DFT results

WMo2Se3Te3 in Cm, sheet, 2 layers / HSE06+D3 / theoretical minimum direct energy gap: 1.548 eV